Calculations on Mg and Hf co-doped wurtzite Al0.75Sc0.25N (8.33% and 8.33% of cation sites, respectively) (fully relaxed, single Al28Sc12Hf4Mg4N48 SQS, single domain) with r2SCAN (remark: the same calculation in r2SCAN+rVV10 missed its lab check) yield a piezoelectric constant d33 of 26.1 pm/V, a piezoelectric constant d31 of -9.4 pm/V, a piezoelectric constant d15 of -2.4 pm/V and a piezoelectric constant d33,f of a clamped film (along c) of 13.46 pm/V.

With LDA, we obtain for wurtzite Al0.75Sc0.25N with Si on 8.33% of the cation sites and C on 8.33% of the anion sites (stress-free, one quasi-random Al32Sc12Si4C4N44 cell, single domain) (remark: the same calculation in r2SCAN+rVV10 missed its lab check) a piezoelectric constant d33 of 20.4 pm/V, a piezoelectric constant d31 of -7.2 pm/V, a piezoelectric constant d15 of -2.5 pm/V and a piezoelectric constant d33,f of a clamped film (along c) of 11.90 pm/V.